Simulation summary

According to r2SCAN on r2SCAN+rVV10 geometries, a surface Ru atom (bonded to 9 Ru, and to Cl of the adsorbate; level with the adsorbate-free surface's top heavy atom; one of 6 alike) beside intact adsorbed ZrCl4 on pristine ruthenium (0001) substrate (adsorbed at a surface density of 0.99 × 10¹⁴ per cm²) has a Bader charge of Ru (ground state) of 0.06 e, a Bader charge of Ru (with the core hole, counting its charge) of -0.22 e and a range of the initial-state Ru 3d5/2 shifts over the like atoms (highest less lowest) of 0.11 eV. At the r2SCAN on r2SCAN+rVV10 geometries level, a surface Ru atom (bonded to 2 H, 6 Al and 4 Ru; 0.1 Å above the adsorbate-free surface's top heavy atom) beside reacted CoCp2 (split into C10H8Co (on Ru) and 2 × H (on Ru)) on clean (110)-oriented RuAl surface (adsorbed at a surface density of 1.00 × 10¹⁴ per cm²) (remark: other products may be lower) shows a Bader charge of Ru (ground state) of -1.53 e and a Bader charge of Ru (with the core hole, counting its charge) of -1.41 e.